Calculated properties

At the PBEsol level, a neutral Se interstitial in Ca4MgSe5 (R-3m) (40-atom cell) shows a calculated largest eigenvalue gap in the neighborhood of the Fermi level of 0.947 eV and a calculated ε(lowest unoccupied) − ε(highest occupied) of 0.947 eV.
According to SG4, a (100) slab of CsRbH2Cl4 (I422) (slab thickness = 3.6 Å) has a calculated E_g of 5.28 eV.